Computed values

Task: estimate the DFT (r2SCAN) result for the tetragonal polymorph of ZrO₂ (P42/nmc) with silicon replacing 6.25% of the host cations (Zr₃₀Si₂O₆₄ SQS supercell, one configuration, matched to the polar phase's (111) plane at 0% biaxial strain, own lowest-energy orientation) (remark: not checked against measurements).
Answer: average high-frequency dielectric constant ε∞ 4.94

Q: What does harmonic transition-state theory on optB88-vdW//rev-vdW-DF2 give for the reaction Ru(tmm)(CO)3* → Ru(tmm)(CO)2* + CO* on Ru(10-15) (tmm: trimethylenemethane) (remark: the same calculation in rev-vdW-DF2 missed its lab check on barriers; an earlier saddle may be higher; it probably has a faster way to split; the saddle is mainly another motion than the bond's breaking)?
A: The log10 of the forward rate constant in s⁻¹ at 200 °C is 11.4, the log10 of the forward rate constant in s⁻¹ at 300 °C is 11.6, the log10 of the forward rate constant in s⁻¹ at 400 °C is 11.7, the log10 kb (s⁻¹ per site, unit coverages) at 300 °C is 3.5 and the log10 of the fraction of gas-phase collisions with the surface that lead to reaction at 300 °C is 0.0.

Task: estimate the a collision-limit estimate on r²SCAN-D4//PBE0-D3(BJ) result for the gas-phase reaction Ta(iPr)Cl4 → TaCl4 + iPr (remark: not checked against measurements).
Answer: log10 of the upper limit to the high-pressure-limit rate constant (s⁻¹) at 200 °C -0.6, log10 of the upper limit to the high-pressure-limit rate constant (s⁻¹) at 300 °C 2.9 and log10 of the upper limit to the high-pressure-limit rate constant (s⁻¹) at 400 °C 5.3

Task: estimate the a mean-field microkinetic model on r²SCAN+rVV10//rev-vdW-DF2 (worse than guessing on published processes) result for thermal ALD of RuAl on Al-terminated RuAl(100) from Ru(chd)(CO)3, then Al(CH3)3, then H2 (doses: 10 Pa for 2 s then 100 Pa for 10 s then 100 Pa for 10 s, with 5 s purges, chd: 1,3-cyclohexadiene) (remark: this model missed its lab check; growth from the precursor alone may be false; the model has no sink for the precursor's carbon, so any that stays limits growth; no growth of RuAl, with solid Al2O3 favoured; that may be false, as this functional puts deposition too far uphill; the co-reactant alone keeps depositing its own metal).
Answer: net number of Al atoms deposited per unit area per cycle at 300 °C 0.74 atoms/nm² and net number of Ru atoms deposited per unit area per cycle at 300 °C 0.00 atoms/nm²

Task: estimate the HSE06 on r²SCAN geometries result for an O atom (bonded to 2 In and 2 Zn; 3.65 Å from the defect) at an O vacancy holding one H (charge +1; as H on metal; the missing O was bonded to 1 In and 3 Zn; nearest metals Zn at 1.9 Å, Zn at 1.9 Å, Zn at 2.3 Å, In at 2.4 Å and Ga at 3.6 Å) in amorphous InGaZnO₄ quenched at 270 K/ps (remark: such values missed their lab check; a learned potential made the glass).
Answer: ¹⁷O C_Q 1.82 MHz

Task: estimate the RPBE on r²SCAN geometries result for the neutral point defect V(N) in tetragonal TiAlN₂ (#141) (alloy with ordered site occupancies) (remark: not checked against measurements).
Answer: formation energy referenced to N₂ 3.10 eV

Task: estimate the rev-vdW-DF2 result for the reaction CF3CHCHC(CF3)O* → CF3CCHC(CF3)O* + H* on Al-terminated θ-CuAl2(001) (remark: this method missed its lab check).
Answer: activation barrier relative to the adsorbed reactant 1.45 eV and transition-state energy relative to the gas-phase reactant -1.84 eV

Q: What does transition-state theory on r²SCAN+rVV10 give for the reaction [C5HF6O2]* + Hf(NMe2)4 → NMe2* + [C5HF6O2]Hf(NMe2)3 (Hf(NMe2)4 = tetrakis(dimethylamido)hafnium) at a full inhibitor layer of hexafluoroacetylacetone (enol) (bound by Hhfac + NH2* → C5HO2F6* + NH3; 1.7 per nm²), less one molecule per cell, on amorphous Si₃N₄ surface with 4.3 NH₂ nm⁻² and 4.3 NH nm⁻² (1.16 nm² supercell, gas pressure 10 Pa) (remark: not checked against measurements; from a constrained structure, not a true saddle; its edge-sharing tetrahedra may be unusually reactive; one patch of a glass that a learned potential made; the slab has a lower form; with estimated vibrations)?
A: The log10 of the net rate per site in s⁻¹ at 150 °C, ignoring competing reactions is -22.1, the log10 of the net rate per site in s⁻¹ at 250 °C, ignoring competing reactions is -18.8 and the log10 of the net rate per site in s⁻¹ at 350 °C, ignoring competing reactions is -16.5.

Q: What does harmonic transition-state theory on rev-vdW-DF2 give for the surface reaction CNH_ads → NH_ads + C_ads at the Al/Co-terminated (110) surface of CoAl (remark: this method missed its lab check on barriers)?
A: The log10 of the forward rate constant in s⁻¹ at 200 °C is 0.1, the log10 of the forward rate constant in s⁻¹ at 300 °C is 2.2, the log10 of the forward rate constant in s⁻¹ at 400 °C is 3.6 and the log10 kb (s⁻¹ per site, unit coverages) at 300 °C is 1.2.

Task: estimate the LAK on r²SCAN geometries result for a Zn atom (bonded to 5 O at 1.88 to 2.27 Å) in amorphous In-Ga-Zn oxide (In:Ga:Zn = 2:1:1) (defect-free, quenched sample 5) (remark: such values missed their lab check; a learned potential made the glass).
Answer: ⁶⁷Zn NMR quadrupolar coupling parameter C_Q -25.4 MHz

Task: estimate the a collision-limit estimate on CCSD(T)//PBE0-D3(BJ) result for the gas-phase reaction Pd(MeCp)2 → Pd(MeCp) + MeCp (remark: not checked against measurements; a ground state's spin is unsure).
Answer: log10 of the upper limit to the high-pressure-limit rate constant (s⁻¹) at 200 °C -8.4, log10 of the upper limit to the high-pressure-limit rate constant (s⁻¹) at 300 °C -3.4 and log10 of the upper limit to the high-pressure-limit rate constant (s⁻¹) at 400 °C 0.1

Q: What does r²SCAN+rVV10//rev-vdW-DF2 give for the reaction RhCl(CO)2* → Rh(CO)2* + Cl* on Rh(111) precovered with 6.0 NH per nm² (1.01 nm² cell) (remark: the same calculation in rev-vdW-DF2 missed its lab check on clean surfaces' barriers; the layer rearranges into a higher form than its reference, and a lower one may exist; the barrier may be too high, as the path starts above the reactants' lowest state; the saddle has no imaginary mode on a rigid slab; the slab's lower magnetic state isn't used)?
A: The activation barrier relative to the adsorbed reactant is 0.74 eV.

Task: estimate the RPBE//r²SCAN+rVV10 result for the removal of one surface atom as H2O(g) on initially bare HfO₂(1̄11) (monoclinic phase) + 1.5 HF/nm² adsorbed (1.31 nm^2 surface supercell) (remark: not checked against measurements; an upper bound).
Answer: removal energy at the easiest site found, with any ligands taken from the surface 1.58 eV

Task: estimate the r²SCAN+rVV10 result for ZrO₂:Ca (Pca2₁, 3.12% cation-site substitution, 1.56% of O sites vacant for charge balance) (Zr₃₁CaO₆₃ SQS supercell, one configuration, matched to the polar phase's (001) plane at +2% biaxial strain, own lowest-energy orientation) (remark: not checked against measurements).
Answer: ΔE relative to the polar Pca2_1 film -14.4 meV per formula unit

Q: What does scalar-relativistic LDA give for a pair of neutral H and Mo atoms in vacuum (lowest electronic state found, relative to the separated-atom limit) (remark: not checked against measurements)?
A: The two-body interaction energy at 0.05 Å separation is 8004.5 eV, the two-body interaction energy at 0.07 Å separation is 5010.5 eV, the two-body interaction energy at 0.1 Å separation is 2933.4 eV, the two-body interaction energy at 0.125 Å separation is 2035.7 eV, the two-body interaction energy at 0.15 Å separation is 1477.6 eV and the two-body interaction energy at 0.2 Å separation is 860.8 eV.

Task: estimate the DFT (PBEsol) result for the vacancy-mediated Al self-diffusion jump in cubic Al₂Sc (#227) (jump distance 2.67 Å, fractional displacement (0, 0.25, 0.25)) (remark: not checked against measurements).
Answer: saddle-point energy relative to the initial state 0.47 eV